PBE+D3(BJ) gives trigonal Sn2VS3Se3 (P3m1) (biaxial ε∥ = -2%, (0001) plane) a volume of 21 A^3/atom.
DFT (PBE) predicts that tetragonal Li2FeTe2 (lithium iron telluride) (P-4m2) (magnetic moments reversed on every other (001) plane) has a net magnetic moment μ of 0.0 μB per atom.
r2SCAN meta-GGA predicts that tetragonal ordered GaP0.5As0.5 (P-4m2) has a volume of 21 A^3/atom.
PET-MAD-S 1.6 (machine-learned potential) predicts that rhombohedral HfTa2NbC4 (hafnium tantalum niobium carbide) (R3m) (remark: without LO-TO splitting) has a maximum zone-center phonon frequency (no LO-TO splitting) of 655 cm⁻¹.
DFT (PBEsol) gives ferroelectric LN (remark: doubtful: it includes the strain energy of another functional's geometry) a relative energy E_rel (reference: R-3c structure) of -23.60 meV/atom.
PW91 predicts that monoclinic zirconium orthosilicate (P21) has an electron band mass of 1.27 mₑ.
DFT (PBEsol) predicts that a two-dimensional crystal of ordered NbS1.5Se0.5 (both in-plane lattice constants changed by +1.2%) has a mean nearest-neighbour distance of 2.484 Å, a thickness d from the bottommost to the topmost atom of 3.251 Å, a shortest bond length from Se to its first coordination sphere of 2.607 Å and a maximum distance from Se to its first-shell neighbors of 2.616 Å.
r2SCAN meta-GGA predicts that tetragonal TiPd2Zn intermetallic (P4/mmm) (remark: doubtful: it includes the strain energy of another functional's geometry) has a formation energy per atom of -0.6 eV atom⁻¹.